Simulation summary

ordered PbSe0.5S0.5, sheet by PET-OMAD-S (machine-learned potential) (remark: doubtful: the cell and its end members may not have kept one structure) → enthalpy of mixing from the two-dimensional end members PbSe and PbS of the same structure type 1.976 meV per atom
ordered PbSe0.25S0.75, sheet by r2SCAN meta-GGA (remark: doubtful: the cell and its end members may not have kept one structure) → enthalpy of mixing from the two-dimensional end members PbSe and PbS of the same structure type 8.251 meV per atom
Pb8Se5S3, sheet by MACE-MPA-0 (machine-learned potential) (remark: doubtful: the cell and its end members may not have kept one structure) → enthalpy of mixing from the two-dimensional end members PbSe and PbS of the same structure type 2.789 meV per atom